Calculations on the gas-phase dissociative electron attachment e⁻ + nPrSH → CH3CH2CHSH + H⁻ (parent molecule: 1-propanethiol) with r2SCAN-D4//ωB97X-D3(BJ) (remark: not checked against measurements) yield a thermochemical threshold energy at 0 K of 3.05 eV.

Calculations on missing O atom near the interface of amorphous SiO2 with amorphous InGaZnO4 (4.3 Å from interface 2 in a-InGaZnO4, coordinated by 4 Zn) with r²SCAN (remark: one site in one model; shallow levels aren't counted; a nearby site is lower; a lower state of another sort isn't counted; a lower structure may be missing) yield a stable charge across the gap of amorphous InGaZnO4 of 2 e.

With r²SCAN, we obtain for a Ga atom (bonded to 4 O; 3.58 Å from the defect) at interstitial H (charge -1; as H on metal; nearest metals Ga at 1.6 Å, Ga at 2.4 Å, Zn at 2.4 Å, Zn at 2.9 Å and In at 3.2 Å) in amorphous phase of In-Ga-Zn-O with 5:1:6 cation stoichiometry (remark: not checked against measurements; a learned potential made the glass; usually not the lowest form at this charge; without the cell's charged background, about 0.2 eV higher per unit of positive charge; with the core hole its sign may differ) an initial-state Ga 1s binding-energy shift (relative to its element's mean in the defect-free film) of 0.22 eV and an initial-state Ga 1s binding-energy shift (relative to the same atom without the defect) of -0.10 eV.

Calculations on gaseous MoO(NMe2)2 (name: bis(dimethylamido)oxomolybdenum) with ωB97X-D3(BJ) yield a Mo-O distance of 1.660 Å, a Mo-N distance (center to ligand) of 1.919 Å, a N-Mo-N angle of 126 degrees and a N-Mo-O angle of 117 degrees.

Calculations on Si(CH3)(CHCH2)* → SiCH3* + CH2CH* on Al-terminated θ-CuAl2(001) with optB88-vdW//rev-vdW-DF2 (remark: not checked against measurements) yield a reaction energy (each species adsorbed separately) of -0.20 eV.

Calculations on gaseous Si(CH2)(CH3)2(OCH3) with ωB97X-D3(BJ) yield a dipole moment of 1.16 D.

With B3LYP-D4/C-PCM, we obtain for the second intermediate (IM2) in Si-N bond cleavage by HF(aq) in silicon nitride modeled as the cluster Si(NH2)2(OH)-NHSiH3 (3 further explicit waters, etchant at 1 mol/L, associative path; at this point: adduct) a Si-N distance (bond to the leaving group) of 1.738 Å.

Calculations on the gas-phase reaction PtCl2(PMe3)2 → PtCl2(PMe3) + PMe3 with CCSD(T)//PBE0-D3(BJ) (remark: not checked against measurements) yield a bond dissociation enthalpy at 298 K of 205.9 kJ/mol.

Calculations on the reaction Ru(EtCp)2 → C14H17Ru* + H* (by C-H scission; Ru(EtCp)2 = bis(ethylcyclopentadienyl)ruthenium) at a full inhibitor layer of pivalic acid (bound by tBuCOOH → C5H9O2* + ½ H2; 3.4 per nm²), less one molecule per cell, on clean Cu(111) (1.48 nm² supercell) with rev-vdW-DF2//r2SCAN+rVV10 (remark: not checked against measurements; the inhibitors move aside, over an unknown barrier) yield a transition-state energy (relative to the separated reactants) of 0.83 eV, an activation barrier (from the adsorbed state) of 1.21 eV, a shift of the transition-state energy by the inhibitor (inhibited less uninhibited surface, each at its best site) of 0.49 eV and a reaction energy (from the separated reactants to the adsorbed products) of 0.13 eV.

With transition-state theory on RPBE//r2SCAN+rVV10, we obtain for the etch step H2O2(g) → H2O (near the surface, with no covalent bond to it) + O (on its neighbour Ge and the site's own Si), with the surface's Ge-Si parted (the first reaction of H2O2 near the Si-Ge dimer bond of (*Ge)2(*GeH)SiH) on Si0.5Ge0.5(100)-(2×1) with its dimer atoms each bearing one H (1.22 nm² cell, Si site starting with one 1.49 Å bond to H and 2.38, 2.39 and 2.44 Å bonds to Ge) (remark: r2SCAN+rVV10 missed its lab check on barriers; another bond may react more easily; one random arrangement of the alloy) a log10 of the rate of crossing the barrier in s⁻¹ (from the gas at 1 Torr, per free site, 25 °C) of -13.6, a log10 of the rate of crossing the barrier in s⁻¹ (from the gas at 1 Torr, per free site, 250 °C) of -6.6 and a log10 of the rate of crossing the barrier in s⁻¹ (from the gas at 1 Torr, per free site, 600 °C) of -2.8.

Calculations on the reaction Si-O + HCl → Si-Cl + H-O of one molecule with one Si-O bond in OSG network (SiCOH) of composition Si32C16O48H32 whose bridging units are 25% CH2 (at one 1.63 Å bond picked as typical, with the attacked Si bonded to 3 O and 1 C, and the leaving O to 2 Si at an angle of 140° to the bond, before the molecule comes) with r2SCAN+rVV10 (remark: the glass is a bond-switching model) yield a Bader charge of the attacked Si of 3.15 e and a Bader charge of the leaving O of -1.64 e.

With r2SCAN-D4/SMD//B3LYP-D4 with 12 explicit outer waters, we obtain for the aqueous equilibrium [BaF(H2O)7]⁺ ⇌ [BaF(OH)(H2O)6] + H⁺ (remark: the same calculation in ωB97M-V/SMD missed its lab check; the method's mean absolute error on like measurements is 2.6 log units) a pKa at 25 °C of 12.3.

With RPBE//rev-vdW-DF2, we obtain for the surface reaction C2H5* → CH3CH* + H* on the Ni-terminated δ-Ni2Si(100) surface (axes b < a < c) (remark: not checked against measurements) a reaction energy (each species adsorbed separately) of 0.39 eV.

With GGA-PBEsol, we obtain for Li2BaMg2Si2 (R-3m) (crystal structure from r2SCAN) (remark: it has a gap, or nearly one, in some functional, so may be no metal) a product ρλ of resistivity and mean free path (constant mean free path, along a) of 87.5 ×10⁻¹⁶ Ω m², a product ρλ of resistivity and mean free path (constant mean free path, along c) of 97.8 ×10⁻¹⁶ Ω m² and a product ρλ of resistivity and mean free path (constant mean free path, from the conductivity's mean over directions) of 90.7 ×10⁻¹⁶ Ω m².

With PBE0-D3(BJ)/SMD//B3LYP-D4, we obtain for the splitting of the Si–Si linkage of SiH3-SiH3 (a cluster representing silicon) by H3PO4 dissolved in water (direct mechanism with no adduct intermediate, 3 additional explicit waters, etchant concentration 1 mol/L) (remark: this method missed its lab check; the change with temperature is unreliable) a log10 of the Eyring rate per bond in s⁻¹ (80 °C, 1 mol/L of etchant) of -7.8 and a log10 of the Eyring rate per bond in s⁻¹ (160 °C, 1 mol/L of etchant) of -5.6.

Calculations on an AbA-BaB-stacked bilayer of Janus H-WSTe (S-W-Te, bottom to top) on WSe2 (stacking listed bottom to top, anions in uppercase, layers strained to a common in-plane lattice constant) with rev-vdW-DF2 (remark: not checked against measurements; sensitive to the choice of valence shells) yield an interlayer spacing between the facing atomic planes of 3.100 Å.

Calculations on the gas-phase reaction Ge(iPr-amd)2 + H2O → Ge(OH)(iPr-amd) + HiPr-amd (iPr-amd: N,N'-diisopropylacetamidinato) with transition-state theory on r2SCAN-D4//PBE0-D3(BJ) (remark: not checked against measurements; the reactants first form a complex; the barrier from the reactants' complex may be much higher) yield a log10 of the rate per molecule in s⁻¹ under 100 Pa of the co-reactant (200 °C) of 3.3, a log10 of the rate per molecule in s⁻¹ under 100 Pa of the co-reactant (300 °C) of 3.1 and a log10 of the rate per molecule in s⁻¹ under 100 Pa of the co-reactant (400 °C) of 3.0.

Calculations on hydrogen replacing selenium (H_Se) in cristobalite-like GeSe2 (I-42d) (Δμ_i = 0 for all elements, relative to the elemental phases) with rev-vdW-DF2 with HSE06 band edges (remark: not checked against measurements) yield a formation energy with Fermi level in mid gap of 1.21 eV and a most stable charge with Fermi level in mid gap of -1 e.

With ωB97M-V//PBE0-D3(BJ), we obtain for the gas-phase reaction Al(CH3)BrCl → Al(CH3)Cl + Br (remark: not checked against measurements) a reaction enthalpy at 298 K of 425.5 kJ/mol.

With PBEsol on r2SCAN geometries, we obtain for interstitial H (2.5 Å into the amorphous Al2O3 from the electrode's outer plane; nearest its centre are H at 0.0 Å, O at 1.0 Å and O at 1.5 Å) in a stack of a-Al2O3 between two TiN(001) contacts (5.2 extra O/nm²) (remark: atoms' shifts narrowly missed their lab check; one small model of the interface; the stack has a lower, rebuilt form) an initial-state Ti 2p binding-energy shift caused by the defect (one atom 2.6 Å from the defect's centre) of 0.41 eV, an initial-state O 1s binding-energy shift caused by the defect (one atom 2.6 Å from the defect's centre) of 0.03 eV, an initial-state O 1s binding-energy shift caused by the defect (one atom 2.7 Å from the defect's centre) of 0.18 eV, an initial-state O 1s binding-energy shift caused by the defect (one atom 2.8 Å from the defect's centre) of 0.38 eV, an initial-state N 1s binding-energy shift caused by the defect (one atom 2.8 Å from the defect's centre) of 0.12 eV and an initial-state Al 2p binding-energy shift caused by the defect (one atom 2.9 Å from the defect's centre) of 0.20 eV.

Calculations on a pair of neutral N and Ir atoms in vacuum (lowest electronic state found, head-on collision, vs. center-of-mass energy) with scalar-relativistic LDA (remark: not checked against measurements) yield a distance of closest approach (at 300 eV) of 0.664 Å, a distance of closest approach (at 1000 eV) of 0.4659 Å and a distance of closest approach (at 3000 eV) of 0.3143 Å.

Calculations on atomic chlorine adsorbed on iridium (111) with rev-vdW-DF2 yield a zero-point energy change on adsorption of 0.03 eV, a net Bader charge on the adsorbate of -0.32 e, a work function change on adsorption (one adsorbate per 1.03 nm²) of -0.20 eV and a highest harmonic wavenumber of the adsorbate of 223 cm-1.

With rev-vdW-DF2, we obtain for W_Pd in Pd(111) (site depth 2.3 Å) (remark: this method missed its lab check on pure metals) a substitution energy (W taken from solid W, Pd returned to solid Pd) of -1.66 eV and a segregation energy (from the like site 4.5 Å deep, negative if this site is favored) of -0.20 eV.

With PBEsol on HSE06 geometries, we obtain for aluminum replacing silicon (Al_Si) in Si2N2O (Cmc2_1) (charge +1, spin 1, about C1 symmetry, nucleus: Si with 1 O at 1.60 Å and 3 N at 1.70 to 1.77 Å, 1.77 Å from the atom with the most spin, mean of 2 alike) a net spin on the atom (in its Voronoi cell) of -0.002 electrons.

With HSE06 ΔSCF on r2SCAN geometries, we obtain for Sn on Zr's site in monoclinic ZrO2 (P21/c) (charge -2, atom: O with 2 Zr at 1.99 to 2.10 Å and 1 Sn at 2.17 Å, 2.2 Å from the defect) (remark: such values missed their lab check) a core-level O 1s binding-energy shift (relative to the same site in the perfect crystal) of -0.77 eV and a core-level O 1s binding-energy shift (relative to the mean over O's sites in the perfect crystal) of -1.02 eV.

Calculations on Pca2₁ Hf0.25Zr0.75O2 with an uncompensated oxygen-vacancy concentration of 6.25% of the O sublattice (0 GPa, Zr24Hf8O60 quasirandom supercell, single configuration) with GGA-PBEsol (remark: not checked against measurements) yield a Hill bulk modulus of 194 GPa and a Hill shear modulus of 98 GPa.

With CCSD(T)//ωB97X-D3(BJ), we obtain for gaseous Os(OH)3 (name: trihydroxoosmium) (remark: not checked against measurements) a vertical ionization energy of 8.15 eV, an adiabatic ionization energy of 7.95 eV and a vertical electron affinity of 1.13 eV.

With LAK on r2SCAN geometries, we obtain for a Zn atom (bonded to 4 O; 3.82 Å from the defect) at an O vacancy (charge 0; the missing O was bonded to 1 In, 1 Ga and 2 Zn; nearest metals Ga at 1.5 Å, Zn at 1.7 Å, In at 2.3 Å, Zn at 2.6 Å and Zn at 3.3 Å) in InGaZnO4 in the amorphous state (remark: such values missed their lab check; a learned potential made the glass) a quadrupole coupling C_Q of ⁶⁷Zn of 23.2 MHz.

Calculations on the dissociation of adsorbed CH3C(CH2)O into adsorbed CH3C(CH)O and H on the N/Ti-terminated TiN(100) surface with optB88-vdW//rev-vdW-DF2 (remark: not checked against measurements) yield a reaction energy (each species adsorbed separately) of 0.98 eV.

With rev-vdW-DF2 on r2SCAN+rVV10 geometries, we obtain for one Ar atom in amorphous HfO2 (at one cell's bottleneck, in a ring of 5 Hf and 5 O atoms, centred 1.35 Å from the nearest atom of the undisturbed glass, closest contact Ar to O 2.39 Å) (remark: not checked against measurements; a learned potential made the glass; bonds of the glass change; a lower path may be missing) a barrier to permeation (highest point of the easiest path through the glass, relative to the free gas) of 6.85 eV and a barrier to diffusion (highest point of the easiest path through the glass, relative to the lowest site) of 5.13 eV.

Calculations on the reaction Ru(CO)3(dmbd·H)* + H2 → RuH(CO)3(dmbd·H)* + H* (with that H on an atom that held the fragment) on methylated amorphous SiO2 (a model of SiOCH), with 2.8 Si-CH3 and 1.4 OH per nm², carrying the product of O-H* + Ru(dmbd)(CO)3 → O-Ru(CO)3(dmbd·H)* (1.45 nm² cell, gas at 10 Pa) with transition-state theory on rev-vdW-DF2//r2SCAN+rVV10 (remark: not checked against measurements; one patch of a glass that a learned potential made; the slab may have a lower form; with estimated vibrations) yield a log10 of the rate constant of the reaction from the adsorbed state in s⁻¹ (250 °C) of -0.2.

Calculations on F on O's site in amorphous In-Ga-Zn oxide (In:Ga:Zn = 2:1:1) (at an O site originally bonded to Zn at 1.94 Å, In at 2.12 Å, In at 2.14 Å, In at 2.19 Å, Fermi level at the conduction band minimum, against ½F2 and ½O2) with HISS (remark: a learned potential made the glass; not checked against measurements; one site in one model) yield a formation energy (charge +1) of -0.22 eV.